Calculated properties

At the B2GP-PLYP-D3(BJ)//ωB97X-D3(BJ) level, e + In(SiH3)2 → SiH3 + In(SiH3)+ + 2e (dissociative ionization, gas phase) (remark: not checked against measurements) shows a thermochemical threshold energy at 0 K of 8.31 eV.
At the ωB97M-V//ωB97X-D3(BJ) level, the dissociative attachment process e + Y(SiH3)Cl2 → Cl + Y(SiH3)Cl⁻ in the gas phase (remark: not checked against measurements) shows a thermochemical threshold energy at 0 K of 3.89 eV.
According to r2SCAN-D4//ωB97X-D3(BJ), the gas-phase dissociative electron attachment e⁻ + Ta(NtBu)Br → Ta(NtBu)⁻ + Br (remark: not checked against measurements; a ground state's spin is unsure) has a thermochemical threshold energy at 0 K of 3.57 eV.
At the r2SCAN-D4//ωB97X-D3(BJ) level, the gas-phase dissociative electron attachment e⁻ + Zr(OMe)2 → Zr(OMe) + OCH3⁻ (remark: not checked against measurements; a ground state's spin is unsure) shows a thermochemical threshold energy at 0 K of 3.49 eV.
According to B2GP-PLYP-D3(BJ)//ωB97X-D3(BJ), the gas-phase dissociative electron attachment e⁻ + ZnMe(StBu) → ZnMe + StBu⁻ (remark: not checked against measurements) has a thermochemical threshold energy at 0 K of 1.50 eV.
At the ωB97M-V//ωB97X-D3(BJ) level, gas-phase dissociative attachment (e + WCl(OH) → OH⁻ + WCl) (remark: not checked against measurements; a ground state's spin is unsure) shows a thermochemical threshold energy at 0 K of 3.58 eV.
According to B2GP-PLYP-D3(BJ)//ωB97X-D3(BJ), e + AlCl2(NSi2H6) → NSi2H6 + AlCl2+ + 2e (dissociative ionization, gas phase) (remark: not checked against measurements) has a thermochemical threshold energy at 0 K of 12.68 eV.
According to ωB97M-V//ωB97X-D3(BJ), the gas-phase reaction e + TiCl2Br → TiClBr + Cl⁺ + 2e (remark: not checked against measurements) has a thermochemical threshold energy at 0 K of 17.34 eV.
At the r2SCAN-D4//ωB97X-D3(BJ) level, the gas-phase dissociative ionization e⁻ + MoCl5(SMe2) → MoCl4(SMe2)⁺ + Cl + 2 e⁻ (remark: not checked against measurements) shows a thermochemical threshold energy at 0 K of 9.92 eV.
At the r2SCAN-D4//ωB97X-D3(BJ) level, the gas-phase dissociative ionization e⁻ + TaCl5(NMe3) → TaCl5⁺ + NMe3 + 2 e⁻ (remark: not checked against measurements) shows a thermochemical threshold energy at 0 K of 11.06 eV.
At the r2SCAN-D4//ωB97X-D3(BJ) level, the gas-phase dissociative ionization e⁻ + SnCl4(OMe2) → SnCl4 + Me2O⁺ + 2 e⁻ (remark: not checked against measurements) shows a thermochemical threshold energy at 0 K of 9.84 eV.
According to r2SCAN-D4//ωB97X-D3(BJ), the gas-phase dissociative electron attachment e⁻ + NbI4 → NbI3 + I⁻ (remark: not checked against measurements) has a thermochemical threshold energy at 0 K of -0.11 eV.